Ca2MgPd3Sn4 (space group P-4m2) | r2SCAN (remark: metallic, and in good metals electrons carry most of the heat) | bulk over shear modulus 4.06 | longitudinal sound speed 3.85 km/s | transverse sound speed 1.66 km/s | mean sound speed 1.87 km/s | Debye temperature 196 K | minimum lattice thermal conductivity 0.49 W/(m K)
CrPd2Pt (space group P4/mmm, tetragonal) | r2SCAN (remark: metallic, and in good metals electrons carry most of the heat) | bulk over shear modulus 2.73 | longitudinal sound speed 4.66 km/s | transverse sound speed 2.31 km/s | mean sound speed 2.59 km/s | Debye temperature 315 K | minimum lattice thermal conductivity 0.86 W/(m K)
sodium hexanitritorhodate(III) (Na3Rh(NO2)6) (space group R-3m, rhombohedral) | r2SCAN | bulk over shear modulus 2.07 | longitudinal sound speed 4.69 km/s | transverse sound speed 2.54 km/s | mean sound speed 2.84 km/s | Debye temperature 367 K | minimum lattice thermal conductivity 1.0 W/(m K)
3R-MoSeS (space group R3m) | r2SCAN+rVV10 | bulk over shear modulus 1.49 | longitudinal sound speed 4.16 km/s | transverse sound speed 2.48 km/s | mean sound speed 2.75 km/s | Debye temperature 305 K | minimum lattice thermal conductivity 0.71 W/(m K)